Calculated properties

Formula; Space group; System; Method; Remark; Result
clean rutile TiO2 (110) surface; -; ordered monolayer of the phosphonic acid C11H25O4P (R-PO(OH)2 → RPO3H* + H*, R = 11-hydroxyundecyl, H* on a surface anion), 2.61 molecules per nm², 1 per cell; r²SCAN+rVV10 on rev-vdW-DF2 geometries; "not checked against measurements; sensitive to the slab's thickness"; energy of reaction per attached molecule starting from the unfunctionalised substrate and the gas (negative if downhill) -3.75 eV
hexagonal boron nitride; P63mc, No. 186; wurtzite structure, in tension along [2-1-10], other stresses relaxed; r2SCAN; -; elastic modulus E in the small-strain limit 953 GPa
SiH2I2* → SiHI2* + H* on Si-terminated Mo3Si(110) with 8.9 Si/nm² preadsorbed; -; 1.35 nm² cell; RPBE//rev-vdW-DF2; DFT didn't follow the whole path; TS energy vs. gas-phase reactant 0.74 eV
splitting of surface-bound WO2Cl2 into adsorbed WOCl2 and one oxygen adatom on the silicon-terminated (112) face of tetragonal WSi2 precovered with 8.0 chlorine atoms per square nanometer; -; 1.24 nm² cell; harmonic transition-state theory on RPBE//rev-vdW-DF2; "the surface itself rearranges; the layer rearranges into a higher form than its reference, and a lower one may exist; an adsorbed state may be short-lived; the layer has a lower arrangement that the search missed; may include a further rebuilding of the surface; may be too fast, as any rise to the separated fragments isn't counted; the reactant is unbound in this method, so this means little"; "200 °C forward rate constant, log10(k/s⁻¹) 5.9; 300 °C forward rate constant, log10(k/s⁻¹) 7.2; 400 °C forward rate constant, log10(k/s⁻¹) 8.0"
the reaction CH3CH(CH3)OH* → CH3CH(CH3)O* + H* on Mo(110) precovered with 10.7 CO per nm²; -; 1.12 nm² cell; rev-vdW-DF2; -; "O-H bond length in the transition state (breaking bond) 1.36 angstrom; rigid-slab imaginary frequency at the first-order saddle point, given as a positive number 1244 1/cm; total net Bader charge of the adsorbed species in the TS geometry -0.27 e; ZPE difference between transition state and initial state -0.16 eV"
hydroxylated m-HfO2(001) (7.6 μ-OH per nm²); -; "band of the O-H stretch of weakly hydrogen-bonded OH bonded to two Hf (the lower in wavenumber of 2 such; one mode per cell) at the reacting site after the step O-H* + (O)2HfCl2* → (O)3HfCl* + HCl (earlier: HfCl4 binds at O-H and loses Cl as HCl, then the grafted group loses Cl as HCl to another O-H; one surface proton had also moved), 1.1 nm² cell"; PBEsol; "not checked against measurements; the product may have lower forms"; IR band intensity per simulation cell (electric field along the surface normal) 4.6 km/mol
gaseous PdCp2⁺; -; doublet, cation of: bis(cyclopentadienyl)palladium; ωB97X-D3(BJ); a structure keeps a stray imaginary mode; "Hirshfeld atomic charge of Pd 0.78 e; net charge on each Cp ligand from Hirshfeld population analysis 0.11 e; Hirshfeld Nα − Nβ for the Pd atom 0.43; Hirshfeld spin population on each cyclopentadienyl ligand 0.29"
gallium vacancy in the vicinity of the interface between a pseudomorphic Al0.5Ga0.5N layer and GaN(0001); -; 3.6 Å into the GaN from interface 1, the Ga face, (0001), of GaN against Al0.5Ga0.5N, at a site bonded to 4 N; TASK; "one site in one model; shallow levels aren't counted; the defect moves or rebonds away from this site"; "thermodynamically stable charge state for EF at the GaN valence band maximum 3 e; q (EF at GaN CBM) -3 e"
a single Zn adatom at a close-packed step of W(110); -; -; transition-state theory on PBEsol with r²SCAN+rVV10's prefactor; the same calculation in r2SCAN+rVV10 missed its lab check on barriers; "terrace hopping rate per path at 25 °C 1.6e+07 s⁻¹; terrace hopping rate per path at 100 °C 1.7e+08 s⁻¹; terrace hopping rate per path at 250 °C 2.5e+09 s⁻¹; terrace hopping rate per path at 400 °C 1.1e+10 s⁻¹"
Ir(111) (clean); -; loss peak (mostly the rock of CH3 bonded to N) in the infrared difference spectrum (after less before, reacting groups only, field normal to the surface, 20 cm-1 line width) of the step NMe2* + H* → HNMe2 (earlier: HNMe2 dissociates at a bond to H), 1.0 nm² cell; r²SCAN+rVV10; "not checked against measurements; the product may have lower forms"; IR intensity loss per cell (equivalent single line of the same peak height) 1.4 km/mol
Zn replacing Al near the interface of an amorphous Al2O3 layer on amorphous InGa3Zn2O8; -; 1.3 Å into the amorphous Al2O3 from interface 2, at a site bonded to 4 O, Fermi level at the VBM of amorphous InGa3Zn2O8, against hcp Zn and fcc Al; r2SCAN; "one site in one model; not checked against measurements"; ΔEf, charge state -1 6.30 eV
elemental silicon; -; Cr–Au defect pair (Cr_i–Au_Si), charge 0, spin 3/2, about C3v symmetry, nucleus: Cr with 9 Si at 2.51 to 2.75 Å and 1 Au at 2.61 Å, part of the defect and with the most spin; DD-PBE0 on HSE06 geometries; "transition-metal guests' couplings missed their lab check; may be spin-contaminated; sensitive to the k-mesh; the orbital term is left out, and may be large"; "⁵³Cr isotropic HFCC a_iso 9.94 MHz; ⁵³Cr dipolar hyperfine coupling A_dip (A∥ = A_iso + 2A_dip) 1.17 MHz"
amorphous In-Zn mixed oxide with a molar In-to-Zn ratio of 5:1; -; "In atom (bonded to 6 O; 3.75 Å from the defect) at an O vacancy with one H 2.3 Å away (charge -1; as H on metal; the missing O was bonded to 1 In and 2 Zn; the metals nearest to the vacant site are Zn at 1.5 Å, Zn at 1.6 Å, In at 1.8 Å, In at 3.0 Å and In at 3.7 Å)"; r2SCAN; "such values missed their lab check, which had only other elements; a learned potential made the glass; it may ionize in a larger cell; metals trap two of the electrons, and in HSE06 such forms are almost never as stable as charge +1"; "¹¹⁵In NQCC (C_Q) 173 MHz; η (EFG) 0.68"
amorphous In-Ga-Zn oxide (In:Ga:Zn = 1:2:1); -; "Ga atom (bonded to 5 O; 3.38 Å from the defect) at interstitial H (charge -1; as H on metal; nearest metals Zn at 1.7 Å, Ga at 1.9 Å, Zn at 2.4 Å, Ga at 2.5 Å and In at 3.4 Å)"; HSE06 on r²SCAN geometries; "such values missed their lab check; a learned potential made the glass; usually not the lowest form at this charge"; ⁷¹Ga quadrupolar coupling constant C_Q 17.9 MHz
amorphous In-Ga oxide (In:Ga = 3:1); -; "O atom (bonded to 3 In and 1 Ga; 3.03 Å from the defect) at an O vacancy (charge 0; the missing O was bonded to 4 In; nearest metals In at 1.5 Å, In at 2.2 Å, In at 2.2 Å, In at 2.5 Å and In at 3.7 Å)"; HSE06 on r²SCAN geometries; "such values missed their lab check; a learned potential made the glass"; ¹⁷O quadrupole coupling C_Q (eQV_zz/h) -2.99 MHz
a-InGaZnO (In:Ga:Zn = 1:4:1); -; "Ga atom (with a share of the trapped electrons; neighbours O at 1.91, 1.93, 1.93 and 2.32 Å; nearest metal Ga at 2.59 Å; 1.78 Å from the defect) at an O vacancy (charge 0; the missing O was bonded to 3 Ga and 1 Zn; nearest metals Ga at 1.4 Å, Ga at 1.8 Å, Ga at 2.4 Å, Zn at 2.5 Å and Ga at 3.7 Å)"; LAK on r²SCAN geometries; "such values missed their lab check; a learned potential made the glass; the sign means little, as η is near 1"; "⁷¹Ga quadrupolar coupling constant C_Q 19.9 MHz; η (EFG) 0.99"
luzonite Ga0.75Al0.25As; P-43m, No. 215; Rh at the Al position (RhAl), an ordered alloy; r2SCAN; -; "Bader charge of the Rh atom in charge state +2 -0.05 e; Bader charge of the Rh atom in charge state +1 -0.04 e; Bader charge of the Rh atom in charge state -2 -0.15 e"
the reaction cyclo[CH2CH2CH2CH2CH2CH2CH2CH2]* → cyclo[CH2CH2CH2CH2CH2CH2CH2CH]* + H* on Al/Cu-terminated θ-CuAl2(101); -; -; RPBE//rev-vdW-DF2; -; TS energy vs. gas-phase reactant 2.15 eV
a-InGaZnO (In:Ga:Zn = 2:3:1); -; "In atom (neighbours O at 2.07, 2.12, 2.20 and 2.23 Å; H at 1.78 Å; nearest metal Ga at 3.02 Å; 1.78 Å from the defect) at an O vacancy with one H 2.6 Å away (charge -1; as H on metal; the missing O was bonded to 3 In; the metals nearest to the vacant site are In at 1.5 Å, In at 2.0 Å, In at 2.3 Å, Ga at 3.1 Å and Zn at 3.2 Å)"; r²SCAN ΔSCF; "not checked against measurements; a learned potential made the glass; metals trap two of the electrons, and in HSE06 such forms are almost never as stable as charge +1; without the cell's charged background, about 0.2 eV higher per unit of positive charge"; ΔEB(In 3d) with respect to the pristine-film In average -0.46 eV
otherwise bare AlN(0001) with a 2x2 array of Al adatoms; -; neutral P atom on N's site, 1.00 nm² cell; HSE06-D3(BJ)//r²SCAN+rVV10; "includes a rearrangement of the surface; its k-points omit Γ, so the gap may be too wide"; "calculated gap of the thin slab with its surface states (with P in the fourth atomic layer) 1.75 eV; highest occupied level of the slab (with P in the fourth atomic layer, relative to vacuum) -4.57 eV; lowest unoccupied level of the slab (with P in the fourth atomic layer, relative to vacuum) -2.82 eV; calculated slab band gap including surface states, with P in the sixth atomic layer 1.86 eV; highest occupied level of the slab (with P in the sixth atomic layer, relative to vacuum) -4.62 eV; lowest unoccupied level of the slab (with P in the sixth atomic layer, relative to vacuum) -2.76 eV"
Ga impurity at the (10-11) symmetric tilt boundary with [1-210] tilt axis in hexagonal close-packed Ru; -; substituting for Ru 2.3 Å from the boundary plane, one solute atom per 0.66 nm²; r2SCAN; this method missed its lab check; segregation energy relative to a substitutional site in bulk Ru (negative = favorable segregation) -0.18 eV
the reaction Rh(cyclo[CCH2CH2CHCHCH2CH2CH])(Cp)* → Rh(Cp)* + cyclo[CCH2CH2CHCHCH2CH2CH]* on Rh(100); -; -; harmonic transition-state theory on r²SCAN+rVV10//rev-vdW-DF2; "the same calculation in rev-vdW-DF2 missed its lab check on barriers; the barrier may be too low, as DFT didn't follow the whole path; the barrier may be far too high, as the path may not begin at the reactant's lowest pose"; log10 of the reverse rate constant in s⁻¹ at 300 °C, per site at unit coverages 4.4
indium(III) phosphide; -; Se–Mg defect pair (SeP–MgIn), in its lowest form at each charge; r2SCAN; -; "Ω_rel at q = 0 3.5 Å3; biaxial strain coefficient of the formation energy, (001) plane, tensile strain positive, charge state q = 0 -13 meV/%; strain sensitivity of the defect formation energy under [110] uniaxial tensile stress, signed minimum over orientations (q = 0) -9 meV/%; highest slope of formation energy vs. tensile strain among defect orientations, uniaxial stress along [110], charge 0 -5 meV/%"
gaseous ZnMe(SiCl3); -; name: methyl(trichlorosilyl)zinc; binary-encounter-Bethe (BEB) theory on G0W0 levels//ωB97X-D3(BJ); not checked against measurements; "Maxwell-averaged electron ionisation rate coefficient ⟨σv⟩ at Te = 2 eV 4.2e-16 m³/s; Maxwell-averaged electron ionisation rate coefficient ⟨σv⟩ at Te = 3 eV 3.8e-15 m³/s; Maxwell-averaged electron ionisation rate coefficient ⟨σv⟩ at Te = 5 eV 2.6e-14 m³/s; Maxwell-averaged electron ionisation rate coefficient ⟨σv⟩ at Te = 10 eV 1.4e-13 m³/s"